{"compound": "amorphous SiO2 bearing 4.1 OH groups per square nanometer", "system": "Al atom (in C2H5Al; bonded to C, and to 2 O of the surface) of the adsorbed product of the step O-H* + O-AlEt2* → (O)2AlEt* + C2H6 (earlier: AlEt3 monomer binds at O-H and loses Et as C2H6), coverage 0.69 per nm²", "method": "r2SCAN on r2SCAN+rVV10 geometries", "remark": "one small patch, and a learned potential made the glass; the surface is metastable, as it has a lower form; the product may have lower forms", "ground-state Bader charge of Al [e]": 2.36, "Al Bader charge (core-hole state, incl. hole charge) [e]": 2.59, "Bader electrons gained by the adsorbate upon core-hole creation (overestimates the charge transfer)": 0.33}
{"compound": "clean α-Al2O3(0001)", "system": "surface Al atom (bonded to 3 O, and to O of the adsorbate; 0.3 Å above the adsorbate-free surface's top heavy atom) beside reacted hexafluoroacetylacetone (enol) (split into C5HF6O2 (on Al) and H (on O)), coverage 0.73 per nm²", "method": "r2SCAN on r2SCAN+rVV10 geometries", "remark": "other products may be lower", "ground-state Bader charge of Al [e]": 2.48, "Al Bader charge (core-hole state, incl. hole charge) [e]": 2.95}
{"compound": "bare RuAl(110)", "system": "surface Al atom (bonded to 6 Ru and 3 Al, and to O of the adsorbate; 0.1 Å above the adsorbate-free surface's top heavy atom) beside reacted Si(OEt)4 (split into C6H15O3Si (on Al and Ru) and C2H5O (on Al and Ru)), coverage 1.00 per nm²", "method": "r2SCAN on r2SCAN+rVV10 geometries", "remark": "other products may be lower", "ground-state Bader charge of Al [e]": 1.98, "Al Bader charge (core-hole state, incl. hole charge) [e]": 0.80}
{"compound": "an extra Al atom in amorphous Al2SiO5", "system": "charge +3, mean over cells", "method": "r²SCAN", "remark": "a learned potential made the glass", "Bader charge on the aluminum (Al) atom before migration [e]": 2.59, "net spin moment at the start of migration [μ_B]": 0, "nearest-neighbor distance of Al in the initial state of migration [Å]": 1.77, "lattice strain energy of the amorphous network before the migration jump [eV]": 6.87}
{"compound": "bare amorphous InGaZnO4", "system": "Al atom (in C4H10Al; bonded to 2 C, and to 2 O of the surface) of reacted AlEt3 (split into C4H10Al (on O) and C2H5 (on Ga)), coverage 0.86 per nm²", "method": "r2SCAN on r2SCAN+rVV10 geometries", "remark": "one small patch, and a learned potential made the glass; other products may be lower", "ground-state Bader charge of Al [e]": 2.35, "Al Bader charge (core-hole state, incl. hole charge) [e]": 2.55, "Bader electrons gained by the adsorbate upon core-hole creation (overestimates the charge transfer)": 0.26}
{"compound": "cubic TiN", "space_group": "Fm-3m, No. 225", "system": "aluminum diffusing by the vacancy mechanism, on N's site, paired with a vacancy of N", "method": "r²SCAN", "Q_Bader(Al), lowest-energy state [e]": -0.33, "magnetic moment of Al in the lowest-energy state [μ_B]": 0.0, "ΔV_rel (ground state) [Å³]": 13.1, "closest Al-Ti contact in the lowest-energy structure [Å]": 2.27, "closest Al-N contact in the lowest-energy structure [Å]": 2.95}
{"compound": "AlN", "system": "B_Al-C_N pair, charge -1", "method": "r²SCAN", "average net Bader charge of 2 aluminum atoms at a distance of 3.2 Å from the defect centre [e]": 2.39, "average net Bader charge of 4 nitrogen atoms at a distance of 3.3 Å from the defect centre [e]": -2.41, "average net Bader charge of 2 aluminum atoms at a distance of 3.5 Å from the defect centre [e]": 2.40}
{"compound": "additional aluminum atom in the amorphous Ti42Si8N50 matrix", "system": "relaxed from the largest voids, mean over sites", "method": "r²SCAN", "remark": "a learned potential made the glass", "net atomic charge of Al at its resting site from Bader analysis [e]": 2.37, "Bader volume of Al at its equilibrium site [Å³]": 4.7, "Al magnetic moment at the energy minimum [μ_B]": 0.0, "separation of the aluminum atom from its closest neighbor in the relaxed state [Å]": 1.86}
{"compound": "Si(100)-(2×1):F with F–Si–Si–F dimers", "system": "Al atom (in C2H6Al; bonded to 2 C, and to 2 F of the surface) of reacted AlMe3 (split into C2H6AlF (with F from the slab, on F) and CH3 (on Si)), coverage 0.85 per nm²", "method": "r2SCAN on r2SCAN+rVV10 geometries", "remark": "other products may be lower", "ground-state Bader charge of Al [e]": 2.35, "Al Bader charge (core-hole state, incl. hole charge) [e]": 2.55, "Bader electrons gained by the adsorbate upon core-hole creation (overestimates the charge transfer)": 0.21}
{"compound": "bare NiAl(110)", "system": "surface Al atom (bonded to 6 Ni and 4 Al, and to Ga of the adsorbate; 0.1 Å above the adsorbate-free surface's top heavy atom) beside intact adsorbed GaEt3, coverage 1.08 per nm²", "method": "r2SCAN on r2SCAN+rVV10 geometries", "remark": "at best metastable, as a reacted form is lower", "ground-state Bader charge of Al [e]": 1.69, "Al Bader charge (core-hole state, incl. hole charge) [e]": 0.13}
{"compound": "an extra Al atom in amorphous Ti38B25N37", "system": "relaxed from the largest voids, mean over sites", "method": "r²SCAN", "remark": "a learned potential made the glass", "net atomic charge of Al at its resting site from Bader analysis [e]": 2.27, "Bader volume of Al at its equilibrium site [Å³]": 5.0, "Al magnetic moment at the energy minimum [μ_B]": 0.0, "separation of the aluminum atom from its closest neighbor in the relaxed state [Å]": 1.91}
{"compound": "Al_W substitutional defect in amorphous W4N", "system": "mean over sites", "method": "r²SCAN", "remark": "a learned potential made the glass", "net atomic charge of Al from Bader analysis [e]": 1.75, "QTAIM atomic volume of Al [Å³]": 6.7, "m_Al [μ_B]": 0.0, "d_NN of Al [Å]": 2.30}
{"compound": "bare Al(111) surface", "system": "Al atom (bonded to 3 Cl, and to Al of the surface) of intact adsorbed AlCl3, coverage 0.91 per nm²", "method": "r2SCAN on r2SCAN+rVV10 geometries", "ground-state Bader charge of Al [e]": 1.50, "Al Bader charge (core-hole state, incl. hole charge) [e]": 1.22, "Bader electrons gained by the adsorbate upon core-hole creation (overestimates the charge transfer)": 0.96}
{"compound": "additional aluminum atom in the amorphous WN matrix", "system": "relaxed from the largest voids, mean over sites", "method": "r²SCAN", "remark": "a learned potential made the glass", "net atomic charge of Al at its resting site from Bader analysis [e]": 2.39, "Bader volume of Al at its equilibrium site [Å³]": 4.3, "Al magnetic moment at the energy minimum [μ_B]": 0.0, "separation of the aluminum atom from its closest neighbor in the relaxed state [Å]": 1.85}
{"compound": "monoclinic HfO2(010) between TiN(001) electrodes with 3.7 more O per nm²", "system": "added Al atom (bonded to 5 O at 1.80 to 1.98 Å; 3.3 Å into the monoclinic HfO2(010) from the electrode's outer plane) at Al on Hf's site (3.3 Å into the monoclinic HfO2(010) from the electrode's outer plane) in a stack", "method": "r²SCAN", "remark": "one small model of the interface", "ground-state Bader charge of Al [e]": 2.59, "increase in electron population on the core-hole atom from states within about 1 eV of the Fermi energy": 0.00}
{"compound": "Ru(0001), with a quarter layer of O in hcp hollows (2×2)", "system": "Al atom (bonded to 2 H and N, and to O of the surface) of intact adsorbed AlH3(NMe3), coverage 0.99 per nm²", "method": "r2SCAN on r2SCAN+rVV10 geometries", "remark": "at best metastable, as a reacted form is lower", "ground-state Bader charge of Al [e]": 2.28, "Al Bader charge (core-hole state, incl. hole charge) [e]": 2.19, "Bader electrons gained by the adsorbate upon core-hole creation (overestimates the charge transfer)": 0.62}